When Se1 Te1 in P2 is calculated with vdW-DF2, the ΔE_mix vs. P3121 Te and P3121 Se is 4.994 meV/atom.
We ran DFT (LDA) on Te2Se in C2 (remark: doubtful: it includes the strain energy of another functional's geometry) and found that its ΔE_mix vs. P3121 Te and P3121 Se is -27.43 meV/atom.